Simulation summary

Compound & System & Theory & Remark & Stable charge across the gap of Si0.25Ge0.75 [e] \\
\hline
O vacancy near the interface of SiO₂ on strain-relaxed Si₀.₂₅Ge₀.₇₅(001) & site in the amorphous SiO₂ film, 0.3 Å off interface 1, CN = 2 (Si) & hybrid DFT (HSE06) & one site in one model; shallow levels aren't counted & 0.00 \\